DFT results

| formula | symmetry | case | functional | remark | result |
|---|---|---|---|---|---|
| Nb5Si3 | Fmmm | - | TM | - | electronic density of states near the Fermi level (within about 0.4 eV) 0.416 states/eV per atom |
| Hf1 Nb2 O8 Ti1 | Pmm2 | neutral niobium vacancy defect (site 2 of 2), 24-atom cell | r2SCAN | - | electronic density of states near the Fermi level (within about 0.4 eV) 0.474 states/eV per atom |
| In1 La5 Rh2 | Fmmm | - | PBEsol | - | electronic density of states near the Fermi level (within about 0.4 eV) 1.050 states/eV per atom |
| vanadium dioxide(R) | - | - | PBEsol | - | electronic density of states near the Fermi level (within about 0.4 eV) 0.545 states/eV per atom; DOS spin polarization near EF 68.46 %; highest spin magnetic moment among all atomic sites 0.860 μB |
| L10 CoPt | P4/mmm | substitutional scandium on the platinum site, 1 in 16 | HSE06 | doubtful: the cell isn't fully relaxed | electronic density of states near the Fermi level (within about 0.4 eV) 0.328 states/eV per atom; DOS spin polarization near EF -38.42 %; total magnetic moment per cell 40.66 μB; highest spin magnetic moment among all atomic sites 2.450 μB |
| Nb3 Si2 | P4/mbm | substitutional germanium on the silicon site, 1 in 12 | r²SCAN-L | - | electronic density of states near the Fermi level (within about 0.4 eV) 0.575 states/eV per atom |
| C1 N4 Ti8 | P-4m2 | substitutional manganese on the titanium site (site 1 of 4), 1 in 16 | HISS | doubtful: the cell isn't fully relaxed | electronic density of states near the Fermi level (within about 0.4 eV) 0.266 states/eV per atom; DOS spin polarization near EF -5.77 %; total magnetic moment per cell 3.485 μB; highest spin magnetic moment among all atomic sites 4.032 μB |
| Mg14 Ni1 Sn1 | Amm2 | neutral tin self-interstitial, 32-atom cell | HSE06 | - | electronic density of states near the Fermi level (within about 0.4 eV) 0.342 states/eV per atom |